First-principles data

Calculations on VAs (I41md) with DFT (r2SCAN) yield an interband ε2 (0.5 eV) of 37, an interband ε2 (0.75 eV) of 34, an interband ε2 (1 eV) of 23, an interband ε2 (1.25 eV) of 27, an interband ε2 (1.5 eV) of 32 and an interband ε2 (2 eV) of 20.
Calculations on Ni3ZnN (Pm-3m) with DFT (r2SCAN) yield an interband ε2 (3 eV) of 11 and an interband ε2 (5 eV) of 12.
Calculations on Ag2PtBr5 (Cmcm) with r2SCAN+rVV10 yield an interband ε2 (3 eV) of 2.5 and an interband ε2 (5 eV) of 3.3.
With DFT (r2SCAN), we obtain for MgPdPtCu (Pmmm) an interband ε2 (3 eV) of 10 and an interband ε2 (5 eV) of 5.8.
Calculations on Y2Cu4AgGa3 (P-4m2) with DFT (r2SCAN) yield an interband ε2 (3 eV) of 7.2 and an interband ε2 (5 eV) of 7.3.
With DFT (r2SCAN), we obtain for Zr6SnN (R-3) an interband ε2 (0.5 eV) of 62, an interband ε2 (0.75 eV) of 50, an interband ε2 (1 eV) of 33, an interband ε2 (1.25 eV) of 27, an interband ε2 (1.5 eV) of 28 and an interband ε2 (2 eV) of 22.
Calculations on BaSrPt4 (F-43m) with DFT (r2SCAN) yield an interband ε2 (3 eV) of 8.6 and an interband ε2 (5 eV) of 7.5.
Calculations on InGaSn6 (P4/mmm) with DFT (r2SCAN) yield an interband ε2 (0.5 eV) of 163, an interband ε2 (0.75 eV) of 62, an interband ε2 (1 eV) of 44, an interband ε2 (1.25 eV) of 33, an interband ε2 (1.5 eV) of 31 and an interband ε2 (2 eV) of 29.